α-cristobalite SiO2(101) with a single-silanol density of 4.9 nm⁻², band of the symmetric C-H stretch of CH2 bonded to C and N (mixed with the symmetric C-H stretch of CH3 bonded to C; one mode per cell) at the reacting site after the step O-H* + SiMe3(NEt2) → O-SiMe2(NEt2)* + CH4, cell area 1.6 nm²
functional: r2SCAN+rVV10
remark: such values missed their lab check in r2SCAN+rVV10; the product may have lower forms
harmonic wavenumber: 3030 cm-1
anharmonic wavenumber (Morse estimate): 2902 cm-1
harmonic wavenumber with D in place of H: 2205 cm-1